We ran r2SCAN+rVV10 on a neutral Sb atom on As's site in clean (110) face of AlAs (periodic surface cell, 1.36 nm²) and found that its Bader charge of the Sb atom in the top atomic layer is -1.65 e, its Bader atomic charge of Sb in layer 2 is -1.92 e, its Bader partial charge on antimony in the 3rd atomic layer is -1.93 e, its net Bader charge on the Sb atom, fourth atomic layer is -1.93 e and its net Bader charge on the Sb atom in the sixth atomic layer is -1.95 e.